First-principles data

With harmonic transition-state theory on rev-vdW-DF2, we obtain for cyclo[CCHCH(O)CHCHCH](ads) + O(ads) → cyclo[CCCH(O)CHCHCH](ads) + OH(ads) on Ir(211) (remark: this method missed its lab check on barriers) a log₁₀(k1/s⁻¹), forward step, per site with θ = 1 for each adsorbed reactant, T = 200 °C of -1.7, a log₁₀(k1/s⁻¹), forward step, per site with θ = 1 for each adsorbed reactant, T = 300 °C of 0.9, a log₁₀(k1/s⁻¹), forward step, per site with θ = 1 for each adsorbed reactant, T = 400 °C of 2.7 and a log10 of the reverse rate coefficient in s⁻¹ per surface site at 300 °C, for unit coverages of the reacting species of -0.6.
Calculations on the reaction Rh(acac)(CO)2* → Rh(acac)(CO)* + CO* on Rh(111) precovered with 10.2 Si per nm² (1.57 nm² cell, acac: acetylacetonate) with harmonic transition-state theory on RPBE//rev-vdW-DF2 (remark: may be too fast, as any rise to the separated fragments isn't counted) yield a log₁₀ of the forward rate constant kf (s⁻¹) at 200 °C of 4.6, a log₁₀ of the forward rate constant kf (s⁻¹) at 300 °C of 6.1, a log₁₀ of the forward rate constant kf (s⁻¹) at 400 °C of 7.2 and a log10 of the reactive uptake coefficient per gas-surface collision at T = 300 °C of 0.0.
With harmonic transition-state theory on optB88-vdW//rev-vdW-DF2, we obtain for the reaction Ru(cyclo[CCHCHCHCH])(Cp)* → Ru(Cp)* + cyclo[CCHCHCHCH]* on Ru(10-15) (remark: the same calculation in rev-vdW-DF2 missed its lab check on barriers) a log₁₀ of the forward rate constant kf (s⁻¹) at 200 °C of 4.8, a log₁₀ of the forward rate constant kf (s⁻¹) at 300 °C of 6.2, a log₁₀ of the forward rate constant kf (s⁻¹) at 400 °C of 7.2 and a log10 of the reverse rate coefficient in s⁻¹ per surface site at 300 °C, for unit coverages of the reacting species of -1.1.
Calculations on the surface reaction MoO2Cl2(ads) + H(ads) → MoO2Cl(ads) + HCl(ads) on Mo(321) with harmonic transition-state theory on r2SCAN+rVV10//rev-vdW-DF2 (remark: the same calculation in rev-vdW-DF2 missed its lab check on barriers; probably too high; only an estimate, as no saddle converged) yield a log₁₀(k1/s⁻¹), forward step, per site with θ = 1 for each adsorbed reactant, T = 200 °C of -14.5, a log₁₀(k1/s⁻¹), forward step, per site with θ = 1 for each adsorbed reactant, T = 300 °C of -9.3, a log₁₀(k1/s⁻¹), forward step, per site with θ = 1 for each adsorbed reactant, T = 400 °C of -5.6 and a log10 of the reverse rate coefficient in s⁻¹ per surface site at 300 °C, for unit coverages of the reacting species of 10.1.